First-principles data

Compound	Symmetry	Functional	Average volume per atom [Å³/atom]
InGa7PAs7	Cm	DFT (PBE)	24.1